| formula | case | method | remark | mean absolute ⁶⁷Zn NQCC (C_Q) over all Zn nuclei [MHz] | mean zinc-67 quadrupolar coupling magnitude C_Q for the 13 atoms with 4 oxygen nearest neighbours [MHz] | mean zinc-67 quadrupolar coupling magnitude C_Q for the 10 atoms with 5 oxygen nearest neighbours [MHz] |
|---|---|---|---|---|---|---|
| amorphous form of InGaZnO4 | 24 Zn atoms, pristine, quenched model 5 | r2SCAN with semicore states | such values missed their lab check; a learned potential made the glass | 20.2 | 22.0 | 18.3 |